Computed values

amorphous InGaZnO4 generated with a cooling rate of 270 K/ps, Zn atom (bonded to 5 O; 2.94 Å from the defect) at interstitial H (charge -1; as H on metal; nearest metals Ga at 1.6 Å, Zn at 3.0 Å, In at 3.0 Å, Zn at 3.1 Å and Ga at 3.2 Å)
functional: r²SCAN
remark: not checked against measurements; a learned potential made the glass; usually not the lowest form at this charge; includes a lasting rearrangement of the glass; without the cell's charged background, about 0.2 eV higher per unit of positive charge; with the core hole its sign may differ
initial-state contribution to the Zn 1s binding energy shift from the average over Zn atoms in the defect-free film: 0.28 eV
Zn 1s binding energy shift in the initial-state approximation, relative to the same atom without the defect: 0.11 eV